Simulation summary

At the LAK on r²SCAN geometries level, an O atom (bonded to 3 In; 3.48 Å from the defect) at interstitial H (charge -1; as a hydroxyl; nearest metals In at 2.5 Å, In at 2.6 Å, In at 2.8 Å, In at 2.8 Å and In at 3.0 Å) in amorphous form of In₂O₃ (remark: such values missed their lab check; a learned potential made the glass; it may ionize in a larger cell; metals trap two of the electrons, and in HSE06 such forms are almost never as stable as charge +1; includes a lasting rearrangement of the glass) shows a quadrupole coupling C_Q of ¹⁷O of 1.65 MHz.
According to TASK on r²SCAN geometries, InSb (F-43m) with Si on 6.25% of the In sites (9.0×10²⁰ cm⁻³) (periodic array of neutral dopants, at the undoped r2SCAN+rVV10 lattice, no spin-orbit coupling) (remark: not checked against measurements; the sampled k-points may miss some valleys) has a Fermi level above the conduction band edge (undoped host with as many electrons in jellium) of 1.116 eV.
At the r²SCAN+rVV10//rev-vdW-DF2 level, the dissociation step *CCH₂CCHCHCC → *CCHCHCC + *CH₂C on the (100) facet of Ir (remark: not checked against measurements) shows a reaction energy (each species adsorbed separately) of 0.21 eV.
According to LAK on r²SCAN geometries, an O atom (bonded to 1 In and 2 Zn; 3.94 Å from the defect) at an O vacancy (charge 0; the missing O was bonded to 2 In and 2 Zn; nearest metals Zn at 1.7 Å, In at 2.1 Å, In at 2.1 Å, Zn at 2.7 Å and Zn at 3.3 Å) in amorphous In-Zn oxide (In:Zn = 1:2) (remark: such values missed their lab check; a learned potential made the glass; it may ionize in a larger cell) has a quadrupole coupling C_Q of ¹⁷O of 4.35 MHz.
At the LAK on r²SCAN geometries level, an O atom (bonded to 3 In; 3.35 Å from the defect) at interstitial H (charge +1; as a hydroxyl; nearest metals In at 2.5 Å, Ga at 2.6 Å, Zn at 2.6 Å, In at 2.6 Å and In at 2.7 Å) in amorphous InGaZnO_x (In/Ga/Zn molar ratio 3/1/1) (remark: such values missed their lab check; a learned potential made the glass) shows a quadrupole coupling C_Q of ¹⁷O of 4.04 MHz.
According to DD-RSH-CAM, a Cr-for-Si substitution in zinc-blende Ge₀.₅Si₀.₅ in F-43m, No. 216 (remark: may be too deep; unreliable, as a larger cell changes the relaxation energy greatly; this method missed its lab check on levels) has a relaxation energy (hole capture at charge -1) of 0.17 eV.
According to HSE06 on r²SCAN geometries, a Zn atom (bonded to 4 O; 3.63 Å from the defect) at interstitial H (charge -1; as H on metal; nearest metals Zn at 1.6 Å, Zn at 1.7 Å, Zn at 2.9 Å, Zn at 3.2 Å and Zn at 3.2 Å) in amorphous oxide of In and Zn in the atomic ratio 1:5 (remark: such values missed their lab check; a learned potential made the glass; usually not the lowest form at this charge; includes a lasting rearrangement of the glass; the sign means little, as η is near 1) has a quadrupole coupling C_Q of ⁶⁷Zn of -14.0 MHz.
At the r2SCAN level, an O atom (bonded to 1 In, 1 Ga and 2 Zn; 3.03 Å from the defect) at an O vacancy holding two H (charge 0; as two H on metals; the missing O was bonded to 4 Zn; nearest metals Zn at 1.9 Å, Zn at 1.9 Å, Zn at 1.9 Å, Zn at 2.2 Å and Ga at 3.5 Å) in amorphous InGaZnO_x (In/Ga/Zn molar ratio 5/1/6) (remark: not checked against measurements; a learned potential made the glass; with the core hole its sign may differ) shows an initial-state O 1s binding-energy shift (relative to its element's mean in the defect-free film) of 0.32 eV and an initial-state O 1s binding-energy shift (relative to the same atom without the defect) of -0.13 eV.
According to LC-ωPBE, a near-interface Ge dangling bond with three Ge back-bonds at GeO₂/Ge(001) (0.9 Å into the Ge from interface 1, total charge 0, reaction: Ge• + H2O → Ge-OH + H) (remark: one path at one site in one model; the bonds that change differ from those named; the released atom ends up bonded, not free; an end point may not be fully relaxed; may include a change elsewhere in the stack; more than one step, with one saddle converged; the path dips below its end; not checked against measurements) has a reverse barrier of 0.64 eV.
According to transition-state theory on r²SCAN+rVV10 with PBEsol's prefactor, a single B adatom on Rh(110) (remark: this method missed its lab check on barriers; the slab's magnetism may be an artefact) has a rate per path of hopping in the easiest direction (25 °C) of 360000 s⁻¹, a rate per path of hopping in the easiest direction (100 °C) of 1.1e+07 s⁻¹, a rate per path of hopping in the easiest direction (250 °C) of 6e+08 s⁻¹ and a rate per path of hopping in the easiest direction (400 °C) of 5.5e+09 s⁻¹.
At the TASK on r²SCAN+rVV10 geometries level, O-doped 2H-MoSe₂ (P63/mmc) with 1% of Se sites substituted (3.2×10²⁰ cm⁻³) (bulk layered crystal, periodic array of neutral dopants, at the undoped r2SCAN+rVV10 lattice, no spin-orbit coupling) (remark: the same calculation in HSE06 missed its lab check) shows a calculated change in the band gap on doping (between the host-like band edges) of -0.007 eV.
At the HSE06 level, Pt on Al's site in α-Al2O3 in R-3c (charge +2, spin 1/2, about C1 symmetry, nucleus: O with 3 Al at 1.87 to 2.02 Å and 1 Pt at 1.96 Å, 1.96 Å from the atom with the most spin, mean of 2 alike) shows a net p spin on the atom (in its PAW sphere) of 0.030 electrons.
According to PBEsol, the band of the antisymmetric deformation of CH3 bonded to Hf (2 modes per cell) at the reacting site after the step O-H* + HfCp2Me2 → O-Hf(C5H5)2Me* + CH4 on α-cristobalite SiO2(101) with 4.9 single silanols per nm² (1.6 nm² cell) (remark: not checked against measurements; the product may have lower forms; rough, from few k-points) has an infrared intensity (per cell, summed over both in-plane directions) of 0.9 km/mol.
At the r²SCAN+rVV10 level, a free-standing (010) film of 6 cation layers cut from polar orthorhombic (Pca21) ZrO2 (polar axis c, 2×1 cell, bare, doped with 2 Gd for Zr and 1 O vacancy per 54 Å² cell, dopants in the outermost cation layer) (remark: not checked against measurements) shows a mean change on doping in the bond vectors of cation layer 1 (counted from the face near the dopants) of 0.69 Å, a mean change on doping in the bond vectors of cation layer 2 (counted from the face near the dopants) of 0.29 Å, a mean change on doping in the bond vectors of cation layer 3 (counted from the face near the dopants) of 0.11 Å, a mean change on doping in the bond vectors of cation layer 4 (counted from the face near the dopants) of 0.03 Å, a mean change on doping in the bond vectors of cation layer 5 (counted from the face near the dopants) of 0.01 Å and a mean change on doping in the bond vectors of cation layer 6 (counted from the face near the dopants) of 0.01 Å.
According to r²SCAN on HSE06 geometries, a Cr-for-Ti substitution in rutile TiO₂ in P4₂/mnm, No. 136 (charge 0, spin 1, about C2 symmetry) has a net spin on all the Cr atoms of 1.97 electrons, a net spin on all the O atoms of -0.09 electrons and a net spin on all the Ti atoms of 0.11 electrons.
At the ωB97X-D3(BJ) level, gaseous SeMePh⁻ (doublet, in loosely held pieces, anion of: methyl(phenyl)selenium) (remark: the ion is at best metastable) shows a zero-point energy of 3.312 eV.
At the r²SCAN-D4//ωB97X-D3(BJ) level, the gas-phase ligand exchange SiH₂(CH₃)(N(CH₃)₂) + SiH₄ → SiH₃N(CH₃)₂ + SiH₃CH₃ (remark: not checked against measurements) shows an activation enthalpy at 298 K (from separated reactants, singlet path) of 244.4 kJ/mol.
At the r²SCAN on HSE06 geometries level, the complex formed by a Ti-for-Si substitution and a Cl-for-C substitution in 4H-SiC (4H polytype, charge +1, spin 1, on the quasi-cubic site of C and the quasi-cubic site of Si, about Cs symmetry, nucleus: C with 4 Si at 1.87 to 1.89 Å, 5.98 Å from the atom with the most spin) (remark: the ground state is unsure) shows a net spin on the atom (in its Voronoi cell) of 0.027 electrons.
At the DD-r²SCAN level, Ge on Al's site next to Mg on Al's site in wurtzite AlN in P63mc (in its lowest form at each charge) (remark: the pair may not be bound; not checked against measurements) shows a relaxation volume (charge -2, Fermi level at the valence band top) of 14.3 Å³, a relaxation volume (charge -2, Fermi level at the conduction band bottom) of 0.3 Å³, a slope of the formation energy with tensile biaxial strain in the (001) plane (charge -2, Fermi level at the valence band top) of -381 meV/%, a slope of the formation energy with tensile strain under uniaxial stress along [100] (charge -2, Fermi level at the valence band top, minimum over orientations) of -141 meV/% and a slope of the formation energy with tensile strain under uniaxial stress along [100] (charge -2, Fermi level at the valence band top, maximum over orientations) of -131 meV/%.
At the r2SCAN level, an In atom (with a share of the trapped electrons; neighbours O at 2.16, 2.18 and 2.19 Å; nearest metal In at 3.20 Å; 1.82 Å from the defect) at an O vacancy (charge 0; the missing O was bonded to 4 In; nearest metals In at 1.8 Å, In at 2.0 Å, In at 2.4 Å, In at 2.7 Å and In at 3.9 Å) in amorphous In-Ga-Zn oxide (In:Ga:Zn = 10:1:1) (remark: such values missed their lab check, which had only other elements; a learned potential made the glass) shows a quadrupole coupling C_Q of ¹¹⁵In of -308 MHz and a field-gradient asymmetry η of 0.50.
According to r²SCAN+rVV10, one lead atom on free-standing monolayer 1H-WSe₂ with a vacancy of one tungsten and all its six selenium neighbours (where it lands, in a periodic sheet of 74 atoms) has a highest filled level relative to the vacuum (on the atom's side) of -5.29 eV and a lowest empty level relative to the vacuum (on the atom's side) of -4.97 eV.
At the PBE0-D3(BJ)//ωB97X-D3(BJ) level, gaseous Hf(OMe)3(OSiMe3) (name: trimethoxo(trimethylsiloxo)hafnium) (remark: not checked against measurements) shows a vertical ionization energy of 8.99 eV and an adiabatic ionization energy of 8.67 eV.
According to HSE06, a Pd-for-Cd substitution in wurtzite CdSe (remark: spin-orbit coupling matters here, and is left out; less sure for a partly filled d or f shell) has a transition level above valence band (+1/0) of 0.28 eV, a transition level below conduction band (+1/0) of 1.30 eV, a transition level above valence band (0/-1) of 1.18 eV and a transition level below conduction band (0/-1) of 0.40 eV.
At the rev-vdW-DF2 + harmonic transition-state theory level, O outdiffusion at Ru(10-15) (stepped surface) (the most weakly bound atom of an adsorbed layer of 14.8 O atoms/nm² (15 per cell), with the others left on the surface, from its most stable site 2.15 to 4.3 Å deep to that up to 2.15 Å deep) (remark: not checked against measurements) shows a log10 of the rate constant in s⁻¹ (200 °C) of -2.3, a log10 of the rate constant in s⁻¹ (300 °C) of 0.4 and a log10 of the rate constant in s⁻¹ (400 °C) of 2.3.